DFT results

Task: estimate the r²SCAN result for the (010) surface of Fe-Ir compound FeIr5 in Cm, no. 8 (5.4 Å thick layer).
Answer: average DOS within approximately ±0.2 eV of the Fermi level 1.240 states/eV per atom, spin polarisation near the Fermi level -2.35 % and largest atomic spin magnetic moment 3.335 Bohr magnetons

Q: What does rMS-RPBEl give for the neutral In vacancy in titanium indium sulfide Ti3InS6 in R-3, no. 148 (40 atoms per supercell, pure elements as reference) (remark: doubtful: it includes the strain energy of another functional's geometry)?
A: The formation enthalpy is -0.01 eV.

Q: What does SOGGA11 give for Ba3SrCu2As2O2 in Pm, no. 6?
A: The hole effective mass (harmonic mean over directions) is 0.390 m0 and the enthalpy of mixing ΔH_mix from the P21/m end members Ba2CuAsO and Sr2CuAsO is 8.470 meV atom⁻¹.

Q: What does HSE06 give for Ga incorporated on the Pb sublattice in Cs-K-Mg-Pb compound CsKMgPb in Pm, no. 6 (1 out of 12)?
A: The computed gap between the highest occupied and lowest unoccupied levels is 0.000 eV.

Q: What does r²SCAN give for the (11-20) surface of HfTiNbN3 in P3m1 (4.6 Å film)?
A: The workfunction is 3.46 eV.

Task: estimate the r²SCAN+rVV10 result for the neutral Ce vacancy in cerium rhodium silicide Ce4Rh12Si in Im-3m, no. 229 (34 atoms per supercell, pure elements as reference).
Answer: formation enthalpy 5.99 eV

Task: estimate the r²SCAN result for a neutral V vacancy (site 2 of 4) in Hf3NbV8 in Cm (36-atom cell).
Answer: average DOS within approximately ±0.4 eV of the Fermi level 1.441 states/eV per atom

Task: estimate the HSE06 result for Sr2BiSbO4BrCl in Pm.
Answer: mean atomic volume 22.4 Å^3/atom

Q: What does vdW-DF-C09 give for the Co-Cu-Al compound CoCu2Al8 in C2/m, no. 12 (remark: doubtful: it includes the strain energy of another functional's geometry)?
A: The formation enthalpy is -0.15 eV per atom.

Q: What does LDA give for the neutral Tl vacancy in thallium iron sulfide Tl2Fe3S4 in C2/m, no. 12 (periodic cell with 36 atoms)?
A: The average DOS within approximately ±0.4 eV of the Fermi level is 1.011 states/eV per atom, the spin polarisation near the Fermi level is -3.43 %, the net spin magnetisation per cell is 26.66 Bohr magnetons and the largest atomic spin magnetic moment is 2.208 Bohr magnetons.

Task: estimate the HSE03 result for the (110) surface of radium strontium platinum oxide Ra2SrPtO6 in Fm-3m, no. 225 (9.1 Å thick layer).
Answer: average DOS within approximately ±0.2 eV of the Fermi level 0.342 states/eV per atom

Q: What does PBEsol give for B4P2AsSb in R3m (remark: without LO-TO splitting)?
A: The top zone-centre optical mode is 796 cm-1.

Task: estimate the r²SCAN result for the marcasite-type ruthenium dinitride(001) surface (5.3 Å thick layer).
Answer: average DOS within approximately ±0.2 eV of the Fermi level 0.188 states/eV per atom

Task: estimate the HSE06 result for Zn4SSeTe2 in I-42m, no. 121.
Answer: effective mass of electrons 0.16 m0

Task: estimate the HSE06 result for the (10-10) surface of Mg2Ir3Sb in P-3m1 (7.7 Å film).
Answer: average DOS within approximately ±0.2 eV of the Fermi level 0.448 states/eV per atom

Task: estimate the PET-OMat-S (machine-learned potential) result for CuFeCoSnGe in Pmma.
Answer: incompressibility 117 GPa

Q: What does r²SCAN give for a neutral O vacancy (site 1 of 7) in Na2Ti6O13 in C2/m (42-atom cell)?
A: The net spin magnetisation per cell is 2 Bohr magnetons and the largest atomic spin magnetic moment is 0.471 Bohr magnetons.

Task: estimate the PBEsol result for the (100) surface of Fe-Ir compound Fe3Ir in Pmmn, no. 59 (8.0 Å thick layer) (remark: doubtful).
Answer: average nearest-neighbor distance 2.460 Å, film thickness measured between the outermost atomic centers 6.054 Å and shortest interatomic distance 2.409 Å

Task: estimate the vdW-DF-cx result for the (001) surface of Pd3AuSn in C2/c (6.9 Å film).
Answer: workfunction 4.84 eV

Q: What does r²SCAN give for the neutral Al vacancy (site 3 of 3) in scandium aluminum nitride ScAl2N3 in P-6m2, no. 187 (periodic cell with 48 atoms) (remark: doubtful: the moment doesn't fit the electron count, so bands are partly filled on this k-mesh)?
A: The net spin magnetisation per cell is 2.547 Bohr magnetons and the largest atomic spin magnetic moment is 0.486 Bohr magnetons.

Task: estimate the HSE06 result for a neutral O vacancy (next to 2 Bi) in Ba4ScBi3O12 in Im-3m (40-atom cell).
Answer: average DOS within approximately ±0.4 eV of the Fermi level 0.048 states/eV per atom

Task: estimate the MACE-MPA-0 (machine-learned potential) result for the (110) surface of Zr-Al compound Zr4Al in I4/m, no. 87 (9.9 Å thick layer).
Answer: specific surface energy 1.83 J/m²

Task: estimate the PET-MAD-S 1.6 (machine-learned potential) result for Fr2VOF5 in I4mm, no. 107.
Answer: mean atomic volume 20.4 Å^3/atom

Q: What does vdW-DF2 give for the (11-20) surface of Ti-Ag-Cu compound Ti2AgCu3 in P3m1, no. 156 (8.1 Å thick layer) (remark: doubtful: it includes the strain energy of another functional's geometry)?
A: The specific surface energy is 0.84 J/m².